DFT results

[r2SCAN meta-GGA] MnPtZn2(2 1 1) surface (Fm-3m): vacuum work function = 4.4 eV
[the study of a defect (r2SCAN+rVV10, against HSE06's band edges, with one trapped carrier's self-interaction removed)] ordered CdTe0.75Se0.25 (Pmm2), Na-on-Cd substitution: defect formation energy for a midgap Fermi level, minimized over the allowed atomic chemical potentials = 0.46 eV
[the study of a defect in HSE06 (with r2SCAN's lattice and size correction)] BaSr3Ti4O12 (I4mm), Ga-on-Sr substitution: depth of the defect donor level from the conduction band edge (HSE06 hybrid functional) = 0.71 eV, acceptor transition level of the defect above the valence band maximum (HSE06) = 2.75 eV, deepest defect transition level measured from the nearer of the VBM and CBM (HSE06) = 0.71 eV
[r2SCAN+rVV10] ordered GaSb0.75As0.25 (P-43m): net magnetization = 0.0 μB/atom
[optB86b-vdW] Al16SbAs15S48 (Cm): net magnetization = 0.0 μB/atom
[r2SCAN+rVV10] TlSbTe2 (R-3m): K0 = 36 GPa
[r2SCAN meta-GGA] Ra4Sn4O11 (Amm2): crystal density = 8.51 g/cc, signed distance to the hull of all other phases (positive above) = 45 meV atom⁻¹, energy of cohesion = 4.89 eV per atom
[r2SCAN meta-GGA] CeNi4Zn (P-6m2): enthalpy of formation = -0.3 eV per atom